CSi (P6<sub>3</sub>mc, no. 186), interstitial B atom at the Si-type core of the Frank partial of vacancy character, 4H polytype, b = 1/4[0001], ξ along ⟨11-20⟩, faulted (0001) plane, lowest-energy core among those searched, 12.3 Å line length per defect by DFT-r2SCAN (remark: this method missed its lab check in Si; the clean core has a lower form, which was corrected for) => defect–dislocation interaction energy at defect charge q = +1, with attraction counted as positive 3.96 eV, defect–dislocation interaction energy at defect charge q = +2, with attraction counted as positive 3.23 eV, defect–dislocation interaction energy at defect charge q = 0, with attraction counted as positive 5.03 eV, defect–dislocation interaction energy at defect charge q = -1, with attraction counted as positive 5.20 eV
zinc blende AsGa (F-43m, no. 216), Sr<sub>Ga</sub>, q = -1, with off-site relaxation of the strontium atom by PBEsol (partly with r2SCAN force constants) + T-matrix (remark: not checked against measurements; the defect's scattering is probably a little low; a charged defect's resonance can depend on the cell's size; from a small supercell, whose images affect the defect strongly; rough, as an atom is too loosely held to be harmonic) => ν<sub>res</sub>, lowest resonant scattering frequency of phonons, sharp or broad, from phase shifts 0.90 THz
wurtzite AlN (P6<sub>3</sub>mc, no. 186), Mg<sub>Al</sub>–Mg<sub>Al</sub> complex, charge -1, spin 1/2, about Cs symmetry, nucleus: Al with 4 N at 1.86 to 1.89 Å, 1.86 Å from the atom with the most spin, mean of 2 alike by DD-PBE0 on HSE06 geometries => ²⁷Al nuclear quadrupole coupling constant (NQCC) 3.07 MHz, atomic spin population (Voronoi partitioning) -0.002 electrons
monoclinic HfO<sub>2</sub>, N<sub>O</sub>–Cu<sub>i</sub> complex, charge +1, spin 1/2, on the O site with 3 Hf at a mean 2.08 Å, about C1 symmetry, nucleus: Hf with 6 O at 2.03 to 2.31 Å and 1 N at 2.09 Å, 3.19 Å from the atom with the most spin by DD-PBE0 on HSE06 geometries => atomic spin population (Voronoi partitioning) 0.005 electrons
amorphous form of Ga<sub>2</sub>O<sub>3</sub>, O atom (bonded to 3 Ga; 2.98 Å from the defect) at an O vacancy holding one H (charge -1; as H on metal; the missing O was bonded to 3 Ga; nearest metals Ga at 1.4 Å, Ga at 1.7 Å, Ga at 2.1 Å, Ga at 3.1 Å and Ga at 3.5 Å) by HSE06 on r2SCAN geometries (remark: such values missed their lab check; a learned potential made the glass; metals trap two of the electrons) => ¹⁷O NMR quadrupolar coupling parameter C_Q 5.31 MHz
Re (P6<sub>3</sub>/mmc, no. 194), suspended (10-10)-oriented film, 1.91 nm in thickness,, 16 atomic layers, both surfaces Re-terminated and cleaved 0.80 Å above the next layer, T = 300 K, transport along [0001] by PBEsol + non-self-consistent spin-orbit coupling on rescaled r2SCAN geometries (remark: not checked against measurements) => ballistic conductance per unit width G/W 19.6 G₀/nm, ballistic Landauer conductance per cross-sectional area G/A 0.796 ×10¹⁵ S/m², ballistic conductance per unit area relative to bulk 0.800, bulk-normalized conductivity (CRTA, same τ as bulk) 0.491
HF adsorbed on the Ru/Si-terminated (110) facet of RuSi with CsCl-type structure at an F precoverage of 15.4 per nm², supercell area of 0.97 nm² by RPBE//rev-vdW-DF2 (remark: the same calculation in rev-vdW-DF2 missed its lab check on clean surfaces; the surface itself rearranges; the layer rearranges into a lower form than its reference; an adsorbed state may be short-lived; the layer has a lower arrangement that the search missed; the search may have missed a lower arrangement of the layer; may include a further rebuilding of the surface; the layer is metastable) => ΔE<sub>ads</sub> (negative for stable adsorption) 0.03 eV, ΔΔE_ads vs. clean surface (positive = weaker binding) 0.08 eV
hydroxylated α-Al<sub>2</sub>O<sub>3</sub>(0001) surface with 15.3 bridging OH groups per nm², Mg atom (bonded to 3 C, and to 3 O of the surface) of intact adsorbed MgCp2, at a coverage of 0.73/nm² by r2SCAN on r2SCAN+rVV10 geometries (remark: partly dissociated, with a bond stretched by over 18%) => ground-state q<sub>Bader</sub>(Mg) 1.66 e, final-state partial charge on Mg from Bader analysis, including the charge of the core hole 2.07 e, gain in QTAIM electron population of the adsorbate due to the core hole (exaggerates the charge transfer) 0.16
(001)-oriented polar orthorhombic Hf<sub>0.5</sub>Zr<sub>0.5</sub>O<sub>2</sub> (space group Pca2_1) between short-circuited titanium-terminated TiN(111) electrodes, 8 cation planes thick, ordered alloy, rock-salt TiN strained to fit the film, single domain, polarization counted from cubic fluorite, with Al in place of all the outermost cations and 1/2 O removed for each outermost cation at its top interface, polarized toward the top interface by TASK on r2SCAN+rVV10 geometries (remark: not checked against measurements; an interface reacted; the reference film became distorted at an interface) => top-interface CBO shift from the stoichiometric-interface value 0.15 eV
sublimation Zr2(C6H15NSi)2(NMe2)4(s) → Zr2(C6H15NSi)2(NMe2)4(g) (C6H15NSi has SMILES CC[Si]([N-2])(CC)CC), P21/c molecular solid, 2 f.u. in each primitive cell, hypothetical packing borrowed from the analogous titanium compound by r2SCAN-D4//rev-vdW-DF2 (remark: the same calculation in rev-vdW-DF2 missed its lab check on differences between like compounds) => static-lattice sublimation energy 127.4 kJ/mol, sublimation enthalpy ΔH<sub>sub</sub> at 298 K 125.7 kJ/mol, D4 dispersion contribution to the static sublimation energy 91.7 kJ/mol
interstitial H near the interface of Si<sub>3</sub>N<sub>4</sub> on the polar faces of Al<sub>0.25</sub>Ga<sub>0.75</sub>N, in Si<sub>3</sub>N<sub>4</sub> (amorphous), d = 5.7 Å from interface 2 with Al<sub>0.25</sub>Ga<sub>0.75</sub>N(000-1), N face, bonded to 1 N and to 1 Si in charge states +1 and -1, respectively by DFT-HSE06 (remark: one site in one model; its rebonding leaves an atom further out short of a bond; the H stays a proton, with its electrons on the stack's own atoms) => net spin moment of the cell at charge 0 1 μB, shortest bond length of the H atom, to N, charge state 0 1.013 angstrom, partial charge of the hydrogen atom from intrinsic atomic orbitals, charge state 0 0.29 e, Hirshfeld spin moment of the Si atom carrying the most spin, charge state 0 0.47 μB
a-Ga-Zn-O (cation ratio Ga:Zn = 5:1), O atom (bonded to 3 Ga at 1.86 to 1.92 Å), defect-free, melt-quenched sample 7 by HSE06 on r2SCAN geometries (remark: such values missed their lab check; a learned potential made the glass) => ¹⁷O NMR quadrupolar coupling parameter C_Q 5.29 MHz